VWIrPt (Pmmm) / HSE12 / lowest Γ-point phonon frequency excluding acoustic modes (imaginary reported as negative): 93.73 cm-1
arsenic triselenide (As2Se3) (P-3m1, #164), +2.4% (0001) biaxial strain / HSE06+D3 / lowest Γ-point phonon frequency excluding acoustic modes (imaginary reported as negative): -64.42 cm-1
NiAs-type titanium monosulfide, ε_biax = -2.4% in the (10-10) plane, all other strains zero / HISS / lowest Γ-point phonon frequency excluding acoustic modes (imaginary reported as negative): 287.8 cm-1
Sc2PN (P4/mmm), at 1.5 GPa / optB88-vdW / lowest Γ-point phonon frequency excluding acoustic modes (imaginary reported as negative): -157.1 cm-1
PdLa2Si3 (Pmm2, #25) / DFT (PBEsol) / lowest Γ-point phonon frequency excluding acoustic modes (imaginary reported as negative): 90.38 cm-1
ZrTeS4 (P2/m) / rVV10 / lowest Γ-point phonon frequency excluding acoustic modes (imaginary reported as negative): 39.99 cm-1
NiMo2Si2 (P4/mbm, #127) / PET-OMat-S (machine-learned potential) / lowest Γ-point phonon frequency excluding acoustic modes (imaginary reported as negative): 118.9 cm-1
ordered In0.4Ga0.6P0.6As0.4 (R3m, #160), +1.5% (11-20) biaxial strain / DFT (PBEsol) / lowest Γ-point phonon frequency excluding acoustic modes (imaginary reported as negative): 37.95 cm-1
BiIn6Ca3Sb2 (C2/m, #12) / PET-OMat-S (machine-learned potential) / lowest Γ-point phonon frequency excluding acoustic modes (imaginary reported as negative): -27.40 cm-1
SnSrNa2Br6 (R3, #146) / r2SCAN meta-GGA / lowest Γ-point phonon frequency excluding acoustic modes (imaginary reported as negative): 45.61 cm-1 / relative permittivity εr (electronic contribution, averaged over directions): 3.351 / isotropically averaged refractive index n(λ → ∞): 1.831 / signed birefringence (nε − nω): -0.007
Hg2SbI2 (P-1) / rVV10 / lowest Γ-point phonon frequency excluding acoustic modes (imaginary reported as negative): 22.16 cm-1
NiRh3Ca2 (R-3m, #166), uniaxial strain ∥ [1-100]: +2% / PET-OMat-S (machine-learned potential) / lowest Γ-point phonon frequency excluding acoustic modes (imaginary reported as negative): 98.96 cm-1
Ni3In (P63/mmc), -0.8% uniaxial strain along [1-100] / DFT (PBEsol) / lowest Γ-point phonon frequency excluding acoustic modes (imaginary reported as negative): 87.09 cm-1
Sr5MgS6 (C2/m) / SevenNet-0 (machine-learned potential) / lowest Γ-point phonon frequency excluding acoustic modes (imaginary reported as negative): -76.12 cm-1
Na4H2ClBr (P2/m, #10), at a pressure of 6 GPa / DFT (PBEsol) / lowest Γ-point phonon frequency excluding acoustic modes (imaginary reported as negative): 67.88 cm-1
MgScAuCu (F-43m) / MACE-MPA-0 (machine-learned potential) / lowest Γ-point phonon frequency excluding acoustic modes (imaginary reported as negative): 76.34 cm-1